Simulation summary

Formula; Case; Theory; Remark; Result
reaction RuO(tmm)* → RuO* + tmm* on Ru(0001); tmm: trimethylenemethane; harmonic transition-state theory on optB88-vdW//rev-vdW-DF2; the same calculation in rev-vdW-DF2 missed its lab check on barriers; "log10(k1/s⁻¹), forward step, T = 200 °C 6.5; log10(k1/s⁻¹), forward step, T = 300 °C 7.7; log10(k1/s⁻¹), forward step, T = 400 °C 8.6; base-10 logarithm of the per-site reverse rate constant in s⁻¹ at 300 °C and unit coverages 6.6"
decomposition of surface-bound MoOCl4 to surface-bound MoCl4 and O on Mo(110) already carrying 10.7 O adatoms per nm²; 1.12 nm² cell; harmonic transition-state theory on rev-vdW-DF2; "this method missed its lab check on clean surfaces' barriers; the layer rearranges into a higher form than its reference, and a lower one may exist; a pose with a barely broken bond is lower; an adsorbed state may be short-lived; it may split as it lands; the layer has a lower arrangement that the search missed; the barrier may be far too high, as the path may not begin at the reactant's lowest pose; may be too fast, as any rise to the separated fragments isn't counted"; "log10(k1/s⁻¹), forward step, T = 200 °C 2.7; log10(k1/s⁻¹), forward step, T = 300 °C 4.3; log10(k1/s⁻¹), forward step, T = 400 °C 5.5"